Crystal & Symmetry & System & Theory & Remark & Result \\
\hline
C & Fd-3m & Y on C's site, charge +2, spin 3/2, about C3v symmetry, nucleus: C with 4 C at 1.52 to 1.55 Å, 2.17 Å from the atom with the most spin, mean of 6 alike & DFT-HSE06 & the ground state is unsure & carbon-13 contact hyperfine coupling 11.9 MHz; axial component b of the carbon-13 hyperfine tensor (A∥ = a + 2b) 2.00 MHz; local spin population from Voronoi analysis 0.045 electrons; s-orbital spin population in the atom's PAW sphere 0.006 electrons; local p-channel spin population (PAW-sphere projection) 0.026 electrons \\
amorphous SiCN:H with a hydrogen content of 21 at.% (simulation cell Si46N32C26H28) & - & reaction Si-H + H2 → Si-H + H2 of one molecule with one Si-H bond, at one 1.49 Å Si–H bond selected for a low transition-state energy, attacked Si coordinated by 1 H, 1 N and 2 C, leaving H by 1 Si & rev-vdW-DF2 on r2SCAN+rVV10 geometries & not checked against measurements; the glass is a bond-switching model; this glass's gap and easiest reactions may be those of defects & pre-reaction complex (PRC) formation energy from the free gas molecule and the empty glass host -0.18 eV \\
an Al vacancy near the interface of SiO2 on the polar faces of Al0.25Ga0.75N & - & 3.1 Å into the Al0.25Ga0.75N from interface 1, the metal face, (0001), of Al0.25Ga0.75N against SiO2, at a site bonded to 4 N & DFT-HSE06 & one site in one model; the defect moves or rebonds away from this site; this method missed its lab check & isotropic N-14 hyperfine coupling constant of the atom with the largest spin density, charge state +2 21.9 MHz \\
zinc-blende cadmium telluride & No. 216 & V_Cd-F_Te complex, charge -1, atom: Cd with 1 F at 2.21 Å and 3 Te at 2.82 to 2.88 Å, 2.2 Å from the defect & HSE06 ΔSCF on r2SCAN geometries & such values missed their lab check, which had only other elements & Cd 3d binding energy shift with respect to the pristine bulk -0.14 eV \\
amorphous In-Ga-Zn oxide (In:Ga:Zn = 1:1:2) & - & O atom (neighbours Ga at 1.82 Å (which has 3 O), Zn at 1.87 Å (4 O), Zn at 1.95 Å (4 O); 3.23 Å from the defect) at an O vacancy with one H 3.4 Å away (charge 0; as H on metal; the missing O was bonded to 1 Ga and 3 Zn; the metals nearest to the vacant site are Zn at 1.8 Å, Ga at 1.8 Å, Zn at 2.9 Å, Zn at 3.4 Å and Zn at 3.4 Å) & HSE06 on r2SCAN geometries & a learned potential made the glass; this form is never the stable one in HSE06 & s-orbital spin population in the atom's PAW sphere 0.006 electrons; l = 1 projected spin population in the atom's PAW augmentation sphere 0.085 electrons \\
Si(100)-(2×1), with one H on each dimer atom & - & reaction Si-H* + B(OiPr)3 → Si-B(OiPr)2* + iPrOH (ligand exchange on a hydrogen-ended surface), 1.18 nm² cell & HSE06-D3(BJ)//r2SCAN+rVV10 with a ωB97M-V cluster correction & not checked against measurements & E_ads before reaction (negative = bound) -0.68 eV; ΔE from infinitely separated reactants to infinitely separated products 1.04 eV; energy of the adsorbed products relative to the separated reactants, prior to desorption 0.78 eV; desorption energy of the gas-phase product 0.26 eV \\
amorphous In-Ga-O with In:Ga = 2:1 & - & O atom (bonded to 2 In and 1 Ga at 1.82 to 2.19 Å), pristine structure from quench run 4 & DFT-r2SCAN & such values missed their lab check; a learned potential made the glass & ¹⁷O quadrupole coupling C_Q (eQV_zz/h) 5.27 MHz; asymmetry parameter η of the electric field gradient tensor 0.82 \\
Ti(N(CH3)2)4 + 2 SiH4 → TiSi2 + 2 HN(CH3)2 + 2 CH3NCH2 + 4 H2, with TiSi2 as the solid and all other species gaseous & - & - & ωB97M(2) with measured sublimation enthalpies and rev-vdW-DF2's formation energy of the solid & the same calculation in ωB97M-V missed its lab check & heat of reaction at 298 K (ΔH) 1.57 eV \\